Calculations on In4GaAsSb4 [Imm2] ((001) in-plane biaxial strain of +2.4%, no out-of-plane cell relaxation) with LDA yield an energy relative to the unstrained cell of 11.77 meV/atom and a mean in-plane stress, positive in tension of 2.377 GPa. With PBEsol, we obtain for KInCl3 [R3] (-0.5% (0001) biaxial strain) (remark: without LO-TO splitting) a highest zone-center phonon frequency of 248 cm-1. Calculations on Ni3In2Ge [P6/mmm] with r2SCAN+rVV10 yield a density of states within about 0.2 eV of the Fermi level of 0.531 states/eV per atom. Calculations on TiWAl [I4mm] with PBEsol (remark: doubtful) yield a phonon-limited resistivity at 300 K of 86.8 μΩ cm.